Simulation summary

We ran HISS on Mg4TeSe3 [Pm-3m, #221] (-2% biaxial strain in the (111) plane) (remark: without LO-TO splitting) and found that its highest zone-center phonon frequency is 288 cm-1.
When GeSi2 [I41/amd, #141] (-1% uniaxial strain along [100]) is calculated with r2SCAN meta-GGA (remark: without LO-TO splitting), the highest zone-center phonon frequency is 496 cm-1.
We ran SevenNet-l3i5 (machine-learned potential) on Cd2MgS2Te [P3m1, #156] (remark: without LO-TO splitting) and found that its highest zone-center phonon frequency is 284 cm-1.
We ran PET-OMAD-S (machine-learned potential) on Sc3In3AlN7 [R3m] (remark: without LO-TO splitting) and found that its highest zone-center phonon frequency is 629 cm-1.
We ran PET-OMAD-S (machine-learned potential) on gallium aluminum antimonide (GaAl4Sb5) [I-4m2, #119] (remark: without LO-TO splitting) and found that its highest zone-center phonon frequency is 338 cm-1.
When Sn3Si2 [Imm2] is calculated with GFN1-xTB (tight binding) (remark: without LO-TO splitting), the highest zone-center phonon frequency is 426 cm-1.
We ran HSEsol on Mg4Bi2O [I4/mmm] (remark: without LO-TO splitting) and found that its highest zone-center phonon frequency is 370 cm-1.
We ran DFT-LDA on InCdPTe [R3m, #160] (remark: without LO-TO splitting) and found that its highest zone-center phonon frequency is 298 cm-1.
We ran r2SCAN meta-GGA on the Ta-Au compound TaAu [Cmcm, #63] (on the lattice of TaPt) (remark: without LO-TO splitting) and found that its highest zone-center phonon frequency is 200 cm-1.
When NbFeNiSi2 [I-4m2] is calculated with HSE06 hybrid DFT (remark: without LO-TO splitting), the highest zone-center phonon frequency is 555 cm-1.
When the Au-Ag-In compound Au3Ag2In [P-6m2, #187] (+0.75% shear strain between [11-20] and [0001]) is calculated with PET-OMAD-S (machine-learned potential) (remark: without LO-TO splitting), the highest zone-center phonon frequency is 161 cm-1.
When calcium magnesium sulfide (Ca2MgS3) [P-3m1, #164] is calculated with PET-MAD-S 1.6 (machine-learned potential) (remark: without LO-TO splitting), the highest zone-center phonon frequency is 352 cm-1.
We ran DFT (PBEsol) on lithium lutetium telluride (LiLuTe2) [P3m1, #156] (remark: without LO-TO splitting) and found that its highest zone-center phonon frequency is 333 cm-1.
When PbFCl-type lanthanum fluoroselenide is calculated with DFT (PBEsol) (remark: without LO-TO splitting), the highest zone-center phonon frequency is 290 cm-1.
We ran r²SCAN+D3(BJ) on calcium indium oxide (CaIn2O4) [Fd-3m, #227] (on the lattice of CaY2O4) (remark: without LO-TO splitting) and found that its highest zone-center phonon frequency is 531 cm-1.
When KMg4SbBi2 [P4/mmm, #123] is calculated with DFT (PBEsol) (remark: without LO-TO splitting), the highest zone-center phonon frequency is 264 cm-1.
We ran r2SCAN meta-GGA on the Ru-Pt compound RuPt4 [I4/m, #87] (remark: without LO-TO splitting) and found that its highest zone-center phonon frequency is 178 cm-1.
We ran DFT (PBEsol) on scandium indium nitride (Sc4In3N7) [R3m, #160] (-1.5% uniaxial strain along [0001]) (remark: without LO-TO splitting) and found that its highest zone-center phonon frequency is 628 cm-1.
We ran DFT (PBEsol) on GaAl3C2O2 [Fmm2, #42] (+1.6% uniaxial strain along [010], other dimensions held) (remark: without LO-TO splitting) and found that its highest zone-center phonon frequency is 797 cm-1.
When methane (CH4) [I-43m, #217] (at 1 GPa) is calculated with vdW-DF3-opt2 (remark: without LO-TO splitting), the highest zone-center phonon frequency is 3093 cm-1.
We ran r2SCAN meta-GGA on the Cr-Mn-Al compound Cr2Mn3Al [P4/mmm, #123] (remark: without LO-TO splitting) and found that its highest zone-center phonon frequency is 391 cm-1.
When D022 TaPd3 [I4/mmm] (+1.5% biaxial strain in the (001) plane) is calculated with DFT (PBEsol) (remark: without LO-TO splitting), the highest zone-center phonon frequency is 204 cm-1.
When rubidium palladium fluoride (Rb2PdF6) [P-3m1, #164] is calculated with HSE06 hybrid DFT (remark: without LO-TO splitting), the highest zone-center phonon frequency is 592 cm-1.
We ran r2SCAN meta-GGA on Sc2InAl2N5 [R-3m] (at 4 GPa) (remark: without LO-TO splitting) and found that its highest zone-center phonon frequency is 748 cm-1.